Computed values

1. O vacancy near the interface of amorphous Al2O3 on monolayer WSe2, 1.7 Å into the amorphous Al2O3 from interface 1, at a site bonded to 3 Al: r²SCAN+rVV10 (remark: one site in one model; one charge is only metastable; the same calculation in HSE06 missed its lab check) ε(+1/0) − E_VBM (monolayer WSe2) -0.11 eV